Within DFT (PBE), rhombohedral Zn2Al3CrS8 (R-3m) is found to have a Poisson's ratio from the Hill-averaged bulk and shear moduli of 0.275, a polycrystalline P-wave velocity of 6.572 km/s, a transverse wave speed c_T in a polycrystalline solid of 3.660 km/s and a Debye temperature from elastic constants of 460.9 K.